a free-standing (001) film of 6 cation layers cut from polar orthorhombic (Pca21) ZrO2, polar axis c, 1×2 cell, with 2 × (OH⁻ added on the positive face and H⁺ added on the negative face), doped with 1 Ta for Zr and 1 N for O per 53 Å² cell, dopants in the middle layers by LDA on r2SCAN+rVV10 geometries (remark: not checked against measurements) → Ta solution energy with monoclinic TaON as source and monoclinic ZrO2 as sink 0.552 eV per Ta